DFT results

Ag2GaBO4 (I-4), Ni substituting for Ag (site 2 of 2), 12.5% Ni | r2SCAN | a-axis length: 4.792 Å | lattice constant c: 7.717 Å | mean dopant-site bond length (CN = 4): 2.266 Å | change in average atomic volume: -1.431 %
post-perovskite magnesium metagermanate (Cmcm, #63) | r2SCAN | a-axis length: 2.810 Å | lattice parameter b: 9.333 Å | lattice constant c: 6.931 Å
Al₅InSrBa₄ (P6̄m2, #187) | r2SCAN | a-axis length: 6.081 Å | lattice constant c: 11.07 Å
Ga₂Mo₂C (P6₃/mmc, #194), Ti atom occupying a Mo lattice site (Ti_Mo), on 1 of 16 sublattice sites | r2SCAN | a-axis length: 3.040 Å | lattice constant c: 18.02 Å | mean dopant-site bond length (CN = 3): 2.096 Å | change in average atomic volume: 0.056 %